Relaxed structures from a DFT study of Zn on In's site next to Zr on In's site in In2O3 (Ia-3)

They can include metastable forms and reference structures, such as a clean host or a free molecule. Learned potentials proposed many of the starting structures, and made any amorphous part.

A periodic cell (In62O96ZnZr), relaxed in DD-r2SCAN (23.2% exact exchange):
160
Lattice="-10.079 0 10.079 -10.079 0 -10.079 0 -10.079 -10.079" pbc="T T T"
In -10.449 -10.052 -17.647
O -8.885 -8.98 -16.684
O -11.653 -8.888 -16.24
In -10.119 -7.576 -15.491
In -7.569 -9.733 -15.122
O -13.571 -8.884 -14.015
O -8.981 -8.519 -13.937
O -11.181 -6.603 -13.925
O -6.23 -8.974 -13.559
In -9.739 -10.075 -12.606
In -4.694 -10.076 -12.593
In -12.6 -7.56 -12.603
In -7.563 -7.562 -12.598
In -10.425 -5.042 -12.604
O -11.271 -8.974 -11.636
O -8.892 -6.146 -11.637
O -14.014 -8.523 -11.269
O -3.932 -8.519 -11.279
O -11.184 -3.486 -11.27
O -8.523 -8.889 -11.185
O -6.148 -6.599 -11.231
O -11.64 -6.231 -11.185
In -10.081 -7.56 -10.423
In -12.6 -9.732 -10.08
In -7.567 -5.383 -10.082
In -12.6 -4.699 -10.079
In -2.523 -9.713 -10.047
In -15.121 -7.558 -9.737
In -5.008 -7.579 -9.725
In -10.086 -2.514 -9.735
O -16.675 -8.891 -8.972
O -6.599 -8.871 -8.972
O -13.562 -6.231 -8.971
O -3.523 -6.192 -8.968
O -8.519 -3.852 -8.971
O -11.645 -1.198 -8.975
O -11.183 -8.518 -8.889
O -1.111 -8.516 -8.893
O -8.96 -6.599 -8.892
O -14.015 -3.486 -8.891
O -13.928 -8.974 -8.52
O -3.839 -8.938 -8.505
O -16.308 -6.146 -8.521
O -6.215 -6.104 -8.463
O -11.266 -3.941 -8.523
O -8.897 -1.103 -8.521
In -15.461 -10.075 -7.559
In -10.42 -10.076 -7.561
In -5.353 -10.063 -7.56
In -17.645 -7.557 -7.557
In -12.6 -7.557 -7.558
In -7.568 -7.572 -7.555
Zn -2.467 -7.602 -7.584
Zr -4.659 -5.088 -7.556
In -14.78 -5.039 -7.557
In -9.736 -5.041 -7.56
In -12.597 -2.523 -7.557
In -7.568 -2.512 -7.563
O -8.893 -8.976 -6.593
O -1.232 -6.165 -6.618
O -11.265 -6.146 -6.597
O -6.193 -3.97 -6.645
O -16.312 -3.935 -6.593
O -13.93 -1.117 -6.594
O -4.012 -6.519 -6.264
O -16.224 -8.526 -6.227
O -6.148 -8.519 -6.226
O -14.013 -6.598 -6.224
O -3.498 -3.862 -6.16
O -8.953 -3.487 -6.225
O -11.18 -1.568 -6.233
O -11.637 -8.89 -6.147
O -18.614 -6.234 -6.14
O -8.519 -6.23 -6.148
O -13.564 -3.855 -6.144
O -6.595 -1.202 -6.146
In -10.08 -7.561 -5.378
In -15.12 -2.518 -5.378
In -5.038 -2.505 -5.376
In -2.494 -5.405 -5.057
In -12.595 -0.324 -5.056
In -7.556 -9.742 -5.037
In -12.601 -5.38 -5.037
In -17.645 -4.706 -5.04
In -7.562 -4.703 -5.038
In -15.121 -7.559 -4.694
In -5.038 -7.558 -4.706
In -10.081 -2.517 -4.701
O -13.563 -8.889 -3.939
O -8.972 -8.522 -3.851
O -11.185 -6.595 -3.854
O -16.675 -6.229 -3.919
O -6.598 -6.227 -3.933
O -11.637 -3.851 -3.93
O -1.564 -3.853 -3.943
O -6.149 -3.486 -3.875
O -8.519 -1.191 -3.938
O -16.222 -3.488 -3.845
O -14.011 -1.553 -3.847
O -3.931 -1.556 -3.849
O -6.23 -8.971 -3.481
O -13.93 -6.143 -3.474
O -3.845 -6.145 -3.505
O -18.969 -3.936 -3.48
O -8.89 -3.933 -3.484
O -11.27 -1.103 -3.484
In -12.592 -7.566 -2.523
In -7.561 -7.56 -2.516
In -15.458 -5.044 -2.506
In -10.416 -5.043 -2.521
In -5.376 -5.041 -2.525
In -17.638 -2.521 -2.52
In -12.597 -2.515 -2.52
In -7.56 -2.517 -2.522
In -2.517 -2.517 -2.514
In -14.78 -0.001 -2.521
O -11.27 -8.976 -1.565
O -8.891 -6.148 -1.554
O -3.851 -3.934 -1.561
O -16.308 -1.108 -1.553
O -6.229 -1.105 -1.56
O -13.928 -3.931 -1.528
O -6.142 -6.593 -1.19
O -11.183 -3.483 -1.19
O -19.052 -1.561 -1.189
O -8.973 -1.553 -1.191
O -8.52 -8.891 -1.105
O -11.633 -6.233 -1.113
O -16.674 -3.853 -1.099
O -6.596 -3.849 -1.114
O -13.565 -1.195 -1.093
O -3.479 -1.181 -1.1
In -10.087 -7.568 -0.325
In -15.121 -2.52 -0.336
In -5.036 -2.514 -0.34
In -7.563 -5.377 0.002
In -12.583 -4.717 -0.008
In -17.644 -0.341 0.003
In -7.556 -0.337 0.002
In -10.075 -2.519 0.338
O -8.534 -3.851 1.11
O -11.64 -1.187 1.104
O -8.969 -6.59 1.19
O -14.056 -3.524 1.248
O -16.22 -1.561 1.192
O -6.145 -1.547 1.189
O -11.289 -3.925 1.553
O -8.892 -1.102 1.555
In -9.769 -5.058 2.526
In -12.587 -2.503 2.524
In -7.561 -2.519 2.521
O -13.928 -1.11 3.481
O -8.982 -3.487 3.847
O -11.184 -1.554 3.851
O -6.593 -1.185 3.929
In -12.594 -0.338 5.045
In -10.078 -2.524 5.382
O -8.521 -1.191 6.147
O -11.266 -1.11 6.594
In -9.739 0 7.562

A periodic cell (In62O96ZnZr), relaxed in r2SCAN:
160
Lattice="-10.1569 0 10.1569 -10.1569 0 -10.1569 0 -10.1569 -10.1569" pbc="T T T"
In -10.531 -10.129 -17.785
O -8.956 -9.048 -16.814
O -11.75 -8.955 -16.373
In -10.2 -7.637 -15.613
In -7.628 -9.808 -15.239
O -13.675 -8.953 -14.123
O -9.05 -8.584 -14.047
O -11.27 -6.655 -14.037
O -6.277 -9.041 -13.663
In -9.813 -10.153 -12.704
In -4.73 -10.154 -12.69
In -12.698 -7.618 -12.701
In -7.622 -7.621 -12.695
In -10.506 -5.081 -12.702
O -11.357 -9.042 -11.727
O -8.962 -6.195 -11.728
O -14.121 -8.587 -11.355
O -3.961 -8.583 -11.363
O -11.273 -3.511 -11.355
O -8.588 -8.96 -11.272
O -6.197 -6.651 -11.314
O -11.731 -6.277 -11.274
In -10.159 -7.618 -10.505
In -12.698 -9.807 -10.158
In -7.625 -5.425 -10.159
In -12.698 -4.735 -10.157
In -2.543 -9.786 -10.124
In -15.238 -7.616 -9.812
In -5.045 -7.636 -9.798
In -10.164 -2.533 -9.81
O -16.805 -8.962 -9.039
O -6.648 -8.941 -9.04
O -11.271 -8.583 -8.96
O -1.125 -8.576 -8.961
O -9.027 -6.652 -8.963
O -13.666 -6.277 -9.039
O -3.545 -6.241 -9.033
O -8.584 -3.884 -9.039
O -14.121 -3.512 -8.961
O -11.736 -1.205 -9.043
O -14.037 -9.042 -8.585
O -3.865 -8.998 -8.562
O -16.433 -6.195 -8.585
O -11.351 -3.969 -8.588
O -8.967 -1.113 -8.585
O -6.259 -6.151 -8.523
In -15.582 -10.152 -7.617
In -10.501 -10.154 -7.619
In -5.393 -10.14 -7.619
Zn -2.486 -7.658 -7.646
In -17.782 -7.616 -7.615
In -12.698 -7.616 -7.616
In -7.626 -7.63 -7.614
In -14.894 -5.078 -7.616
In -9.81 -5.08 -7.619
Zr -4.695 -5.129 -7.614
In -12.694 -2.542 -7.616
In -7.625 -2.533 -7.621
O -1.246 -6.22 -6.677
O -6.237 -4.001 -6.702
O -8.963 -9.044 -6.645
O -11.351 -6.195 -6.649
O -16.437 -3.964 -6.645
O -14.038 -1.127 -6.646
O -16.352 -8.59 -6.273
O -6.197 -8.583 -6.273
O -14.12 -6.651 -6.271
O -4.044 -6.568 -6.316
O -9.021 -3.513 -6.272
O -11.268 -1.579 -6.28
O -11.728 -8.961 -6.196
O -18.759 -6.281 -6.188
O -8.583 -6.277 -6.198
O -13.667 -3.886 -6.193
O -3.525 -3.894 -6.209
O -6.647 -1.21 -6.196
In -10.157 -7.62 -5.421
In -15.236 -2.538 -5.42
In -5.076 -2.525 -5.419
In -7.614 -9.816 -5.076
In -12.698 -5.423 -5.076
In -2.513 -5.447 -5.099
In -17.781 -4.741 -5.079
In -7.62 -4.738 -5.079
In -12.692 -0.326 -5.096
In -15.238 -7.618 -4.729
In -5.077 -7.615 -4.743
In -10.159 -2.536 -4.737
O -13.667 -8.96 -3.967
O -6.65 -6.274 -3.962
O -11.729 -3.882 -3.958
O -1.577 -3.884 -3.972
O -8.584 -1.199 -3.966
O -9.04 -8.587 -3.882
O -11.274 -6.648 -3.886
O -16.805 -6.275 -3.948
O -16.348 -3.514 -3.876
O -6.198 -3.511 -3.908
O -14.117 -1.566 -3.878
O -3.96 -1.569 -3.88
O -6.277 -9.039 -3.507
O -14.039 -6.192 -3.499
O -3.876 -6.193 -3.533
O -19.116 -3.965 -3.506
O -8.96 -3.962 -3.51
O -11.356 -1.113 -3.509
In -12.689 -7.625 -2.542
In -7.619 -7.618 -2.535
In -15.578 -5.083 -2.525
In -10.498 -5.082 -2.54
In -5.419 -5.08 -2.546
In -17.773 -2.541 -2.539
In -12.695 -2.535 -2.538
In -7.619 -2.537 -2.542
In -2.536 -2.536 -2.534
In -14.893 -0.001 -2.541
O -11.356 -9.045 -1.577
O -8.962 -6.198 -1.566
O -3.883 -3.963 -1.575
O -16.432 -1.119 -1.566
O -6.276 -1.116 -1.574
O -14.037 -3.96 -1.54
O -6.191 -6.645 -1.198
O -11.272 -3.51 -1.197
O -19.198 -1.575 -1.197
O -9.041 -1.566 -1.199
O -8.585 -8.961 -1.115
O -11.724 -6.281 -1.123
O -16.804 -3.884 -1.109
O -6.648 -3.88 -1.125
O -13.669 -1.203 -1.102
O -3.505 -1.189 -1.109
In -10.165 -7.627 -0.327
In -15.237 -2.541 -0.337
In -5.075 -2.533 -0.344
In -7.622 -5.419 0.002
In -12.681 -4.755 -0.007
In -17.78 -0.345 0.003
In -7.614 -0.34 0.002
In -10.154 -2.539 0.342
O -8.599 -3.883 1.121
O -11.732 -1.196 1.114
O -9.037 -6.643 1.199
O -16.346 -1.574 1.2
O -6.194 -1.56 1.197
O -14.166 -3.556 1.261
O -11.374 -3.954 1.566
O -8.962 -1.112 1.569
In -9.846 -5.098 2.546
In -12.686 -2.524 2.544
In -7.62 -2.539 2.541
O -14.037 -1.12 3.507
O -9.05 -3.513 3.879
O -11.272 -1.568 3.883
O -6.644 -1.192 3.957
In -12.691 -0.342 5.084
In -10.155 -2.543 5.425
O -8.586 -1.199 6.196
O -11.351 -1.12 6.647
In -9.813 0.001 7.621

A periodic cell (In62O96ZnZr, charge +2, net moment 2 μB), relaxed in HSEsol:
160
Lattice="-10.0584 0 10.0584 -10.0584 0 -10.0584 0 -10.0584 -10.0584" pbc="T T T"
O -8.882 -8.955 -16.619
O -11.632 -8.876 -16.206
In -10.058 -7.545 -15.41
In -7.544 -9.724 -15.078
O -13.54 -8.873 -13.985
O -8.953 -8.513 -13.867
O -11.161 -6.583 -13.896
O -6.22 -8.957 -13.524
In -14.748 -10.053 -12.576
In -12.568 -7.542 -12.57
In -7.538 -7.536 -12.566
In -10.39 -5.029 -12.573
O -11.213 -8.948 -11.601
O -8.866 -6.138 -11.603
O -13.975 -8.506 -11.251
O -3.917 -8.523 -11.238
O -6.123 -6.561 -11.25
O -11.606 -6.209 -11.161
O -11.164 -3.467 -11.248
O -8.439 -8.857 -11.08
In -10.056 -7.531 -10.379
In -12.57 -9.718 -10.058
Zr -2.538 -9.706 -10.052
In -7.547 -5.353 -10.059
In -12.577 -4.686 -10.062
In -4.986 -7.457 -9.751
In -15.089 -7.549 -9.723
In -10.058 -2.519 -9.731
O -6.67 -8.769 -9.136
O -16.655 -8.869 -8.959
O -13.538 -6.212 -8.958
O -8.512 -3.833 -8.955
O -11.687 -1.151 -8.989
O -11.162 -8.506 -8.866
O -1.139 -8.534 -8.889
O -8.939 -6.57 -8.856
O -3.45 -6.219 -8.942
O -14.004 -3.469 -8.864
O -3.859 -8.984 -8.593
O -13.907 -8.956 -8.51
O -16.281 -6.14 -8.507
O -6.201 -6.14 -8.502
O -11.257 -3.892 -8.512
O -8.917 -1.102 -8.526
In -17.603 -7.547 -7.535
In -12.579 -7.548 -7.549
In -7.537 -7.504 -7.51
In -2.521 -7.536 -7.519
In -14.749 -5.05 -7.547
In -9.73 -5.011 -7.543
In -4.691 -5.008 -7.534
In -12.604 -2.512 -7.542
In -7.553 -2.506 -7.544
In -10.395 -0.003 -7.514
O -8.869 -8.929 -6.596
O -11.247 -6.129 -6.59
O -1.195 -6.14 -6.572
O -16.259 -3.912 -6.588
O -6.226 -3.919 -6.581
O -13.986 -1.116 -6.566
O -6.092 -8.65 -6.356
O -16.199 -8.511 -6.211
O -13.981 -6.589 -6.215
O -3.949 -6.593 -6.23
O -8.965 -3.465 -6.218
O -11.199 -1.55 -6.233
O -11.61 -8.871 -6.133
O -18.569 -6.221 -6.128
O -8.507 -6.21 -6.118
O -13.515 -3.864 -6.144
O -3.48 -3.845 -6.125
O -6.589 -1.188 -6.134
In -10.077 -7.533 -5.381
In -5.032 -2.511 -5.366
In -15.025 -2.581 -5.337
In -7.567 -9.626 -5.036
In -12.565 -5.378 -5.03
In -2.519 -5.369 -5.02
In -17.602 -4.695 -5.03
In -7.542 -4.679 -5.027
In -12.6 -0.344 -5.032
In -5.026 -7.569 -4.726
In -15.093 -7.543 -4.693
In -10.068 -2.513 -4.691
O -6.573 -6.231 -3.956
O -13.532 -8.875 -3.912
O -16.64 -6.219 -3.924
O -11.612 -3.845 -3.924
O -1.544 -3.842 -3.928
O -8.501 -1.193 -3.912
O -8.983 -8.5 -3.831
O -11.161 -6.589 -3.836
O -16.186 -3.49 -3.844
O -6.125 -3.48 -3.833
O -13.976 -1.561 -3.829
O -3.917 -1.551 -3.822
O -6.22 -8.935 -3.516
O -13.903 -6.133 -3.479
O -3.841 -6.14 -3.485
O -18.925 -3.915 -3.479
O -8.869 -3.927 -3.479
O -11.246 -1.102 -3.488
In -12.579 -7.531 -2.536
In -7.544 -7.524 -2.521
In -15.423 -5.02 -2.517
In -10.396 -5.027 -2.518
In -5.354 -5.03 -2.517
In -17.59 -2.511 -2.524
In -12.565 -2.513 -2.505
In -7.54 -2.532 -2.516
In -2.508 -2.527 -2.525
In -9.72 -0.008 -2.514
In -4.705 -0.008 -2.537
O -8.871 -6.128 -1.551
O -16.281 -1.086 -1.564
O -11.313 -9.017 -1.483
O -13.895 -3.928 -1.546
O -3.846 -3.896 -1.543
O -6.186 -1.127 -1.515
O -6.132 -6.579 -1.198
O -11.157 -3.489 -1.186
O -8.959 -1.559 -1.189
O -19.015 -1.543 -1.213
O -8.54 -8.862 -1.117
O -11.614 -6.245 -1.103
O -16.639 -3.83 -1.104
O -6.575 -3.83 -1.08
O -13.535 -1.186 -1.102
O -3.432 -1.154 -1.063
In -10.048 -7.524 -0.33
In -15.088 -2.506 -0.338
In -5.036 -2.505 -0.299
In -7.538 -5.376 0
In -12.566 -4.683 -0.001
In -7.561 -0.43 0.006
In -17.61 -0.332 -0.008
In -10.074 -2.526 0.347
O -8.504 -3.847 1.09
O -11.608 -1.189 1.106
O -8.964 -6.587 1.199
O -13.985 -3.478 1.189
O -16.213 -1.547 1.181
O -6.099 -1.411 1.302
O -11.248 -3.931 1.559
O -8.868 -1.127 1.57
In -9.724 -5.035 2.522
In -7.531 -2.55 2.48
In -12.577 -2.513 2.519
In -15.432 -0.001 2.513
In -10.402 -0.001 2.514
Zn -5.193 0 2.506
O -13.905 -1.105 3.488
O -8.937 -3.48 3.829
O -11.162 -1.553 3.843
O -6.695 -1.295 4.124
In -12.569 -0.339 5.027
In -10.052 -2.525 5.352
O -8.457 -1.194 6.06
O -11.224 -1.101 6.582
In -9.721 0 7.54

A periodic cell (In62O96ZnZr, charge +1, net moment 1 μB), relaxed in HSEsol:
160
Lattice="-10.0584 0 10.0584 -10.0584 0 -10.0584 0 -10.0584 -10.0584" pbc="T T T"
O -8.875 -8.956 -16.634
O -11.625 -8.874 -16.207
In -10.059 -7.544 -15.419
In -7.547 -9.721 -15.082
O -13.544 -8.872 -13.981
O -8.955 -8.508 -13.897
O -11.166 -6.581 -13.902
O -6.217 -8.957 -13.535
In -14.748 -10.055 -12.567
In -12.574 -7.544 -12.571
In -7.548 -7.546 -12.57
In -10.393 -5.031 -12.577
O -11.244 -8.954 -11.609
O -8.868 -6.13 -11.612
O -6.127 -6.581 -11.252
O -8.496 -8.874 -11.152
O -13.983 -8.506 -11.243
O -3.915 -8.532 -11.233
O -11.608 -6.212 -11.164
O -11.161 -3.472 -11.249
In -10.054 -7.546 -10.395
In -12.572 -9.719 -10.057
Zr -2.521 -9.707 -10.053
In -7.544 -5.372 -10.057
In -12.571 -4.689 -10.059
In -15.088 -7.549 -9.717
In -5.044 -7.532 -9.719
In -10.054 -2.531 -9.724
O -16.652 -8.873 -8.959
O -6.52 -8.857 -8.958
O -13.534 -6.218 -8.955
O -3.474 -6.237 -8.958
O -8.506 -3.843 -8.956
O -11.668 -1.161 -8.996
O -11.162 -8.509 -8.868
O -1.098 -8.538 -8.895
O -8.94 -6.592 -8.868
O -13.99 -3.483 -8.871
O -3.757 -9.003 -8.578
O -13.906 -8.959 -8.504
O -16.277 -6.139 -8.502
O -6.213 -6.122 -8.502
O -11.251 -3.898 -8.504
O -8.908 -1.112 -8.519
Zn -5.264 -9.989 -7.641
In -9.714 -5.033 -7.551
In -12.62 -2.498 -7.551
In -12.573 -7.55 -7.547
In -7.505 -7.575 -7.549
In -17.602 -7.545 -7.538
In -2.515 -7.535 -7.533
In -14.744 -5.046 -7.545
In -4.694 -5.022 -7.54
In -7.55 -2.516 -7.541
In -10.392 -0.005 -7.518
O -8.874 -8.943 -6.579
O -11.243 -6.131 -6.589
O -1.191 -6.138 -6.581
O -16.26 -3.92 -6.586
O -6.222 -3.919 -6.575
O -14.027 -1.094 -6.592
O -6.097 -8.615 -6.24
O -16.195 -8.509 -6.216
O -13.978 -6.588 -6.213
O -3.936 -6.588 -6.227
O -8.969 -3.47 -6.218
O -11.211 -1.548 -6.237
O -11.61 -8.871 -6.13
O -18.568 -6.217 -6.132
O -8.488 -6.225 -6.14
O -13.516 -3.856 -6.143
O -3.48 -3.844 -6.128
O -6.589 -1.186 -6.135
In -10.061 -7.53 -5.385
In -15.036 -2.565 -5.351
In -5.033 -2.514 -5.364
In -12.622 -0.338 -5.051
In -7.555 -9.615 -5.009
In -12.563 -5.376 -5.032
In -2.521 -5.371 -5.024
In -17.598 -4.693 -5.034
In -7.548 -4.686 -5.028
In -5.033 -7.563 -4.711
In -15.094 -7.543 -4.692
In -10.07 -2.507 -4.693
O -13.531 -8.873 -3.911
O -16.642 -6.221 -3.926
O -6.58 -6.219 -3.934
O -11.614 -3.843 -3.926
O -1.546 -3.841 -3.93
O -8.505 -1.19 -3.918
O -8.983 -8.492 -3.818
O -11.159 -6.587 -3.838
O -16.183 -3.49 -3.844
O -6.133 -3.468 -3.833
O -13.981 -1.558 -3.834
O -3.914 -1.551 -3.823
O -6.224 -8.932 -3.454
O -13.902 -6.133 -3.48
O -3.845 -6.135 -3.481
O -18.926 -3.914 -3.484
O -8.871 -3.921 -3.477
O -11.25 -1.097 -3.495
In -12.581 -7.529 -2.53
In -7.541 -7.523 -2.503
In -15.427 -5.032 -2.51
In -10.396 -5.022 -2.518
In -5.362 -5.021 -2.517
In -17.589 -2.517 -2.523
In -12.566 -2.509 -2.51
In -7.544 -2.512 -2.501
In -2.508 -2.527 -2.52
In -9.717 -0.004 -2.506
In -4.703 -0.006 -2.532
O -13.895 -3.929 -1.55
O -16.28 -1.101 -1.555
O -11.303 -9.005 -1.494
O -8.871 -6.125 -1.548
O -3.847 -3.897 -1.543
O -6.183 -1.106 -1.516
O -6.13 -6.573 -1.184
O -11.16 -3.484 -1.187
O -19.016 -1.549 -1.208
O -8.934 -1.544 -1.171
O -8.536 -8.868 -1.107
O -11.61 -6.24 -1.104
O -16.641 -3.841 -1.105
O -6.578 -3.835 -1.091
O -13.538 -1.189 -1.1
O -3.424 -1.161 -1.06
In -10.041 -7.523 -0.332
In -15.089 -2.517 -0.338
In -5.048 -2.508 -0.299
In -7.535 -5.37 0.002
In -12.574 -4.693 0
In -17.608 -0.34 -0.004
In -7.516 -0.318 0.045
In -10.061 -2.508 0.337
O -8.517 -3.854 1.087
O -11.612 -1.19 1.108
O -8.955 -6.584 1.197
O -13.986 -3.483 1.189
O -16.209 -1.554 1.185
O -6.113 -1.511 1.272
O -11.249 -3.929 1.552
O -8.866 -1.11 1.567
In -9.724 -5.03 2.516
In -7.532 -2.551 2.461
In -12.576 -2.517 2.516
In -15.433 -0.004 2.514
In -10.397 -0.003 2.517
O -13.905 -1.107 3.488
O -8.936 -3.476 3.826
O -11.166 -1.555 3.845
O -6.716 -1.3 4.128
In -12.568 -0.339 5.028
In -10.049 -2.521 5.352
O -8.458 -1.19 6.074
O -11.223 -1.102 6.585
In -9.716 0 7.543

A periodic cell (In62O96ZnZr), relaxed in HSEsol:
160
Lattice="-10.0584 0 10.0584 -10.0584 0 -10.0584 0 -10.0584 -10.0584" pbc="T T T"
In -10.428 -10.031 -17.612
O -8.867 -8.961 -16.649
O -11.63 -8.869 -16.21
In -10.099 -7.562 -15.46
In -7.553 -9.713 -15.091
O -13.544 -8.865 -13.986
O -8.962 -8.502 -13.908
O -11.159 -6.589 -13.897
O -6.218 -8.955 -13.532
In -9.719 -10.054 -12.58
In -4.685 -10.056 -12.567
In -12.575 -7.545 -12.578
In -7.548 -7.547 -12.572
In -10.403 -5.032 -12.578
O -11.248 -8.955 -11.611
O -8.874 -6.134 -11.612
O -3.923 -8.502 -11.255
O -8.507 -8.871 -11.162
O -13.985 -8.506 -11.246
O -6.136 -6.584 -11.206
O -11.615 -6.218 -11.163
O -11.162 -3.479 -11.247
In -10.06 -7.544 -10.402
In -12.574 -9.713 -10.06
In -7.551 -5.372 -10.06
In -12.575 -4.69 -10.058
In -2.518 -9.692 -10.026
In -4.997 -7.562 -9.704
In -15.09 -7.543 -9.717
In -10.065 -2.508 -9.715
O -16.64 -8.873 -8.952
O -6.583 -8.852 -8.953
O -13.536 -6.218 -8.952
O -8.503 -3.844 -8.952
O -11.62 -1.196 -8.956
O -11.161 -8.502 -8.871
O -1.112 -8.497 -8.874
O -8.941 -6.585 -8.874
O -3.515 -6.18 -8.948
O -13.985 -3.48 -8.872
O -13.899 -8.955 -8.503
O -3.83 -8.915 -8.485
O -16.275 -6.134 -8.504
O -11.243 -3.931 -8.507
O -8.879 -1.101 -8.504
O -6.202 -6.09 -8.443
Zn -2.463 -7.584 -7.569
In -15.43 -10.054 -7.544
In -10.398 -10.055 -7.546
In -5.341 -10.042 -7.545
In -7.552 -7.556 -7.54
In -17.609 -7.542 -7.541
In -12.574 -7.542 -7.542
Zr -4.649 -5.077 -7.54
In -14.75 -5.029 -7.542
In -9.716 -5.031 -7.545
In -12.571 -2.517 -7.542
In -7.552 -2.508 -7.547
O -8.874 -8.957 -6.578
O -1.232 -6.156 -6.606
O -11.242 -6.134 -6.582
O -6.18 -3.964 -6.634
O -16.279 -3.926 -6.578
O -13.901 -1.116 -6.579
O -4.003 -6.505 -6.254
O -16.192 -8.509 -6.214
O -6.136 -8.503 -6.213
O -13.984 -6.584 -6.211
O -8.934 -3.481 -6.213
O -11.158 -1.563 -6.221
O -11.612 -8.872 -6.135
O -18.578 -6.222 -6.128
O -8.502 -6.218 -6.137
O -3.493 -3.855 -6.148
O -13.537 -3.847 -6.133
O -6.58 -1.2 -6.135
In -10.059 -7.546 -5.368
In -15.089 -2.513 -5.367
In -5.027 -2.5 -5.366
In -7.54 -9.722 -5.026
In -12.575 -5.369 -5.027
In -2.489 -5.394 -5.048
In -17.609 -4.696 -5.029
In -7.546 -4.693 -5.029
In -12.568 -0.323 -5.046
In -15.09 -7.544 -4.684
In -5.027 -7.542 -4.698
In -10.061 -2.512 -4.692
O -13.536 -8.871 -3.93
O -16.64 -6.216 -3.91
O -6.583 -6.215 -3.924
O -11.613 -3.843 -3.921
O -1.56 -3.845 -3.935
O -6.137 -3.48 -3.868
O -8.503 -1.189 -3.929
O -8.953 -8.506 -3.843
O -11.163 -6.581 -3.846
O -16.189 -3.482 -3.836
O -3.922 -1.552 -3.841
O -13.981 -1.549 -3.839
O -6.218 -8.952 -3.475
O -13.901 -6.131 -3.467
O -3.837 -6.132 -3.5
O -18.929 -3.927 -3.474
O -8.872 -3.924 -3.478
O -11.247 -1.102 -3.478
In -12.566 -7.551 -2.518
In -7.545 -7.544 -2.511
In -15.427 -5.034 -2.501
In -10.395 -5.033 -2.516
In -5.365 -5.031 -2.521
In -17.601 -2.516 -2.514
In -12.572 -2.51 -2.514
In -7.545 -2.512 -2.517
In -2.512 -2.511 -2.509
In -14.75 -0.001 -2.516
O -11.247 -8.958 -1.56
O -3.843 -3.925 -1.557
O -6.217 -1.104 -1.556
O -8.873 -6.137 -1.549
O -13.899 -3.922 -1.523
O -16.275 -1.107 -1.549
O -6.13 -6.578 -1.188
O -11.161 -3.477 -1.187
O -19.012 -1.557 -1.187
O -8.954 -1.549 -1.189
O -8.504 -8.873 -1.103
O -11.608 -6.221 -1.111
O -16.638 -3.845 -1.097
O -6.582 -3.841 -1.113
O -13.538 -1.193 -1.091
O -3.473 -1.179 -1.098
In -10.066 -7.553 -0.324
In -15.089 -2.515 -0.334
In -5.026 -2.508 -0.34
In -7.548 -5.366 0.002
In -12.557 -4.709 -0.008
In -17.608 -0.34 0.003
In -7.54 -0.336 0.002
In -10.055 -2.514 0.338
O -8.518 -3.843 1.109
O -11.616 -1.186 1.102
O -8.95 -6.576 1.188
O -14.029 -3.52 1.249
O -16.187 -1.556 1.19
O -6.133 -1.542 1.187
O -11.266 -3.916 1.548
O -8.873 -1.101 1.551
In -9.75 -5.048 2.522
In -12.562 -2.499 2.519
In -7.546 -2.514 2.516
O -13.899 -1.109 3.475
O -8.963 -3.482 3.839
O -11.161 -1.551 3.843
O -6.578 -1.182 3.92
In -12.568 -0.338 5.035
In -10.057 -2.519 5.371
O -8.505 -1.189 6.135
O -11.243 -1.108 6.58
In -9.719 0 7.547
